DFT results

crystal; space group; system; functional; remark; result
ordered Hf0.5Ti0.5O2; -; (100) slab, t ≈ 8 Å, outermost O atoms replaced with S; HSE06; -; calculated direct band gap 4.311 eV
Zn3SSeTe; P3m1, No. 156; neutral S on the Se site (S_Se), supercell size: 24 atoms, reference: pure elements; PBE; doubtful: it includes the strain energy of another functional's geometry; defect formation energy -0.24 eV
Li5Al4; P-3m1, No. 164; (10-10) facet, thickness t = 7.7 Å; PBE+D3(BJ); doubtful: it includes the strain energy of another functional's geometry; surface energy 1.19 J m-2
GaAl2N3; Cm, No. 8; neutral Al-site vacancy (V_Al) (site 4 of 4), 36 atoms per supercell; PBE; -; "cell spin magnetic moment 3 μB; maximum atom-resolved spin moment 0.232 μB"
Ge3Si2C; Imm2; (100) surface, 9.1 Å film; PW91; -; IP 4.73 eV
ordered Na0.5Li0.5Ta0.5Nb0.5O3; R3, No. 146; -; PBE; -; "orientationally averaged effective hole mass (harmonic average) 2.977 mₑ; excess enthalpy over a mechanical mixture of R3 NaLiTa2O6 and R3 NaLiNb2O6 2.525 meV/atom"
CuAu-I-type GaSb0.5As0.5; -; substitutional S on the Sb site (S_Sb), substituted fraction x = 1/8; PET-OMat-S (machine-learned potential); -; energy of substitution -0.59 eV
LiAg2Cd; Fm-3m, No. 225; (110) facet, thickness t = 9.1 Å; PBEsol; -; surface energy 0.86 J m-2
Cs2SnI6; Fm-3m, No. 225; (111) facet, thickness t = 7.0 Å; revPBE+D3(BJ); -; surface energy 0.19 J m-2
ordered Hf0.5Zr0.5SiO4; I-4m2, No. 119; neutral Si-site vacancy (V_Si) (site 2 of 2), 36 atoms per supercell; PBE; -; cell spin magnetic moment 4 μB
dhcp Co; -; (0001) facet, thickness t = 9.9 Å; r²SCAN; -; "D(E) averaged from about 0.2 eV below to about 0.2 eV above EF 0.686 states/eV per atom; spin polarization P close to the Fermi level -62.23 %; maximum atom-resolved spin moment 1.881 μB"
Ag2CuSn; P21/m, No. 11; -; SevenNet-0 (machine-learned potential); -; formation energy per atom 0.01 eV per atom